Calculated properties

A C atom (in C4H10InO3; bonded to 3 H and C; one of 2 alike) of the adsorbed product of the step O-InEt2* + O3 → O-InEt(OOOEt)* (earlier: InEt3 binds at O-H and loses Et as C2H6) on α-cristobalite SiO2(101) with 4.9 single silanols per nm² (coverage 0.61 per nm²) was studied in HSE06 ΔSCF on r2SCAN+rVV10 geometries (remark: its lab check passed, but had no case like this; the product may have lower forms), where its BE(C 1s) relative to E_vac of the surface prior to adsorption (single-line experimental calibration) equals 290.34 eV.